First-principles data

Crystal, Case, Functional, Remark, Result
amorphous In-Zn mixed oxide with a molar In-to-Zn ratio of 1:2, "O atom (bonded to 3 In and 1 Zn; to 2 In and 2 Zn without the defect; 1.91 Å from the defect) at an O vacancy holding two H (charge +2; as one H on metal and a hydroxyl; the missing O was bonded to 1 In and 3 Zn; nearest metals Zn at 1.7 Å, In at 1.9 Å, Zn at 2.2 Å, Zn at 2.7 Å and In at 3.3 Å)", r2SCAN, "not checked against measurements; a learned potential made the glass; without the cell's charged background, about 0.2 eV higher per unit of positive charge; with the core hole its sign may differ", "ΔEB(O 1s, initial state) with respect to the pristine-film O average 0.18 eV; initial-state contribution to the O 1s binding energy shift, referenced to the same atom with no defect present 0.30 eV"
amorphous In-Ga-Zn oxide (In:Ga:Zn = 4:1:1), "O atom (bonded to 1 In and 2 Ga; to 2 In and 2 Ga without the defect; 1.93 Å from the defect) at an O vacancy (charge +2; the missing O was bonded to 2 In and 1 Ga; nearest metals In at 2.0 Å, Ga at 2.1 Å, In at 2.7 Å, Zn at 3.1 Å and Ga at 3.1 Å)", r2SCAN, "not checked against measurements; a learned potential made the glass; without the cell's charged background, about 0.2 eV higher per unit of positive charge; with the core hole its sign may differ", "ΔEB(O 1s, initial state) with respect to the pristine-film O average 0.54 eV; initial-state contribution to the O 1s binding energy shift, referenced to the same atom with no defect present 0.47 eV"
amorphous Ga-Zn mixed oxide with a molar Ga-to-Zn ratio of 1:5, "O atom (bonded to 1 Ga and 2 Zn; to 1 Ga and 3 Zn without the defect; 1.77 Å from the defect) at an O vacancy (charge +2; the missing O was bonded to 1 Ga and 2 Zn; nearest metals Ga at 1.8 Å, Zn at 2.1 Å, Zn at 2.5 Å, Zn at 3.2 Å and Zn at 3.6 Å)", r2SCAN, "not checked against measurements; a learned potential made the glass; without the cell's charged background, about 0.2 eV higher per unit of positive charge; with the core hole its sign may differ", "ΔEB(O 1s, initial state) with respect to the pristine-film O average 0.33 eV; initial-state contribution to the O 1s binding energy shift, referenced to the same atom with no defect present 0.07 eV"
amorphous In-Ga oxide (In:Ga = 1:1), "O atom (bonded to 1 In and 3 Ga; 3.52 Å from the defect) at interstitial H (charge -1; as a hydroxyl; nearest metals Ga at 2.4 Å, In at 2.7 Å, In at 2.8 Å, Ga at 3.0 Å and Ga at 3.1 Å)", r2SCAN, "not checked against measurements; a learned potential made the glass; it may ionize in a larger cell; metals trap two of the electrons, and in HSE06 such forms are almost never as stable as charge +1; without the cell's charged background, about 0.2 eV higher per unit of positive charge; with the core hole its sign may differ", "ΔEB(O 1s, initial state) with respect to the pristine-film O average 0.38 eV; initial-state contribution to the O 1s binding energy shift, referenced to the same atom with no defect present -0.02 eV"
amorphous-phase Ga2O3, "O atom (bonded to 3 Ga; 2.86 Å from the defect) at an O vacancy holding one H (charge +1; as H on metal; the missing O was bonded to 3 Ga; nearest metals Ga at 1.9 Å, Ga at 2.2 Å, Ga at 2.2 Å, Ga at 3.2 Å and Ga at 3.4 Å)", r2SCAN, "not checked against measurements; a learned potential made the glass; without the cell's charged background, about 0.2 eV higher per unit of positive charge; with the core hole its sign may differ", "ΔEB(O 1s, initial state) with respect to the pristine-film O average 0.96 eV; initial-state contribution to the O 1s binding energy shift, referenced to the same atom with no defect present 0.36 eV"
amorphous In-Ga mixed oxide with a molar In-to-Ga ratio of 1:5, "O atom (bonded to 1 In and 2 Ga; 3.05 Å from the defect) at interstitial H (charge -1; as H on metal; nearest metals Ga at 1.5 Å, Ga at 3.0 Å, Ga at 3.0 Å, Ga at 3.2 Å and Ga at 3.3 Å)", r2SCAN, "not checked against measurements; a learned potential made the glass; usually not the lowest form at this charge; without the cell's charged background, about 0.2 eV higher per unit of positive charge; with the core hole its sign may differ", "ΔEB(O 1s, initial state) with respect to the pristine-film O average 0.20 eV; initial-state contribution to the O 1s binding energy shift, referenced to the same atom with no defect present -0.05 eV"
amorphous In-Ga-Zn oxide (In:Ga:Zn = 2:1:3), "O atom (bonded to 1 In, 1 Ga and 2 Zn; 3.02 Å from the defect) at an O vacancy holding one H (charge -1; as H on metal; the missing O was bonded to 1 In and 3 Zn; nearest metals Zn at 2.0 Å, Zn at 2.2 Å, In at 2.2 Å, Zn at 2.4 Å and Zn at 3.2 Å)", r2SCAN, "not checked against measurements; a learned potential made the glass; it may ionize in a larger cell; metals trap two of the electrons, and in HSE06 such forms are almost never as stable as charge +1; without the cell's charged background, about 0.2 eV higher per unit of positive charge; with the core hole its sign may differ", "ΔEB(O 1s, initial state) with respect to the pristine-film O average 0.53 eV; initial-state contribution to the O 1s binding energy shift, referenced to the same atom with no defect present 0.09 eV"
amorphous In-Zn oxide (In:Zn = 1:1), "O atom (bonded to 2 In and 2 Zn; 3.81 Å from the defect) at an O vacancy holding one H (charge +1; as H on metal; the missing O was bonded to 3 In; nearest metals In at 1.9 Å, In at 2.3 Å, In at 2.6 Å, Zn at 3.3 Å and Zn at 3.3 Å)", r2SCAN, "not checked against measurements; a learned potential made the glass; includes a lasting rearrangement of the glass; without the cell's charged background, about 0.2 eV higher per unit of positive charge; with the core hole its sign may differ", "ΔEB(O 1s, initial state) with respect to the pristine-film O average 0.16 eV; initial-state contribution to the O 1s binding energy shift, referenced to the same atom with no defect present -0.03 eV"
amorphous In-Zn mixed oxide with a molar In-to-Zn ratio of 1:5, "O atom (bonded to 1 In and 3 Zn; 3.93 Å from the defect) at an O vacancy holding one H (charge -1; as H on metal; the missing O was bonded to 2 In and 2 Zn; nearest metals Zn at 1.8 Å, Zn at 2.0 Å, In at 2.3 Å, In at 2.7 Å and Zn at 3.4 Å)", r2SCAN, "not checked against measurements; a learned potential made the glass; it may ionize in a larger cell; metals trap two of the electrons, and in HSE06 such forms are almost never as stable as charge +1; without the cell's charged background, about 0.2 eV higher per unit of positive charge; with the core hole its sign may differ", "ΔEB(O 1s, initial state) with respect to the pristine-film O average 0.02 eV; initial-state contribution to the O 1s binding energy shift, referenced to the same atom with no defect present 0.00 eV"
amorphous Ga-Zn mixed oxide with a molar Ga-to-Zn ratio of 5:1, "O atom (neighbours Ga at 1.87 Å (which has 4 O), Ga at 1.89 Å (4 O), Ga at 2.03 Å (5 O), Zn at 2.49 Å (5 O)), sample 8, generated by quenching, no defect introduced", r2SCAN, not checked against measurements; a learned potential made the glass, "ΔEB(O 1s, initial state) with respect to the pristine-film O average 0.08 eV"
amorphous In-Zn mixed oxide with a molar In-to-Zn ratio of 5:1, "O atom (bonded to 4 In; 3.36 Å from the defect) at an O vacancy (charge +2; the missing O was bonded to 3 In; nearest metals In at 2.3 Å, In at 2.4 Å, In at 2.4 Å, In at 3.2 Å and In at 3.5 Å)", r2SCAN, "not checked against measurements; a learned potential made the glass; without the cell's charged background, about 0.2 eV higher per unit of positive charge; with the core hole its sign may differ", "ΔEB(O 1s, initial state) with respect to the pristine-film O average 0.46 eV; initial-state contribution to the O 1s binding energy shift, referenced to the same atom with no defect present 0.02 eV"
a-In–Ga–Zn–O with cation ratio In:Ga:Zn = 3:2:1, "O atom (bonded to 2 In, 1 Ga and 1 Zn; to 1 In, 1 Ga and 1 Zn without the defect; 3.93 Å from the defect) at an O vacancy with one H 2.3 Å away (charge -1; as H on metal; the missing O was bonded to 2 In and 2 Ga; the metals nearest to the vacant site are In at 1.8 Å, Ga at 2.2 Å, In at 2.4 Å, Ga at 2.4 Å and In at 2.8 Å)", r2SCAN, "not checked against measurements; a learned potential made the glass; metals trap two of the electrons, and in HSE06 such forms are almost never as stable as charge +1; without the cell's charged background, about 0.2 eV higher per unit of positive charge; with the core hole its sign may differ", "ΔEB(O 1s, initial state) with respect to the pristine-film O average 0.76 eV; initial-state contribution to the O 1s binding energy shift, referenced to the same atom with no defect present 0.37 eV"
amorphous In-Zn mixed oxide with a molar In-to-Zn ratio of 2:1, "O atom (bonded to 2 In and 1 Zn; 3.21 Å from the defect) at an O vacancy (charge +2; the missing O was bonded to 2 In and 1 Zn; nearest metals In at 2.4 Å, Zn at 2.6 Å, In at 2.8 Å, In at 3.0 Å and In at 3.1 Å)", r2SCAN, "not checked against measurements; a learned potential made the glass; without the cell's charged background, about 0.2 eV higher per unit of positive charge; with the core hole its sign may differ", "ΔEB(O 1s, initial state) with respect to the pristine-film O average 0.08 eV; initial-state contribution to the O 1s binding energy shift, referenced to the same atom with no defect present 0.16 eV"
amorphous In-Ga-Zn oxide (In:Ga:Zn = 2:1:2), "O atom (bonded to 1 Ga and 2 Zn; 3.97 Å from the defect) at interstitial H (charge -1; as a hydroxyl; nearest metals Zn at 2.5 Å, In at 2.8 Å, In at 3.0 Å, In at 3.1 Å and Zn at 3.2 Å)", r2SCAN, "not checked against measurements; a learned potential made the glass; metals trap two of the electrons, and in HSE06 such forms are almost never as stable as charge +1; without the cell's charged background, about 0.2 eV higher per unit of positive charge; with the core hole its sign may differ", "ΔEB(O 1s, initial state) with respect to the pristine-film O average -0.02 eV; initial-state contribution to the O 1s binding energy shift, referenced to the same atom with no defect present -0.06 eV"
low-density a-InGaZnO4 (ρ = 5.53 g/cm³), "O atom (bonded to 3 In and 1 Ga; to 3 In without the defect; 3.04 Å from the defect) at an O vacancy with one H 4.3 Å away (charge +1; as H on metal; the missing O was bonded to 3 Ga and 1 Zn; the metals nearest to the vacant site are Ga at 2.1 Å, Zn at 2.2 Å, Ga at 2.4 Å, Ga at 2.5 Å and Ga at 3.1 Å)", r2SCAN, "not checked against measurements; a learned potential made the glass; the structure isn't a minimum in HSE06; without the cell's charged background, about 0.2 eV higher per unit of positive charge; with the core hole its sign may differ", "ΔEB(O 1s, initial state) with respect to the pristine-film O average 0.43 eV; initial-state contribution to the O 1s binding energy shift, referenced to the same atom with no defect present 0.53 eV"
a-In–Ga–Zn–O with cation ratio In:Ga:Zn = 2:3:1, "O atom (bonded to 2 Ga and 1 Zn; 3.03 Å from the defect) at an O vacancy with one H 6.0 Å away (charge -1; as H on metal; the missing O was bonded to 1 In and 2 Ga; the metals nearest to the vacant site are In at 2.0 Å, Zn at 2.3 Å, Ga at 2.5 Å, Ga at 3.0 Å and In at 3.1 Å)", r2SCAN, "not checked against measurements; a learned potential made the glass; it may ionize in a larger cell; metals trap two of the electrons, and in HSE06 such forms are almost never as stable as charge +1; without the cell's charged background, about 0.2 eV higher per unit of positive charge; with the core hole its sign may differ", "ΔEB(O 1s, initial state) with respect to the pristine-film O average 0.36 eV; initial-state contribution to the O 1s binding energy shift, referenced to the same atom with no defect present -0.36 eV"